{"formula": "OsRuP4", "sg": "No. 10", "case": "(110)-oriented surface, 5.0 Å thick film", "xc": "vdW-DF-cx", "ionization energy [eV]": 4.75}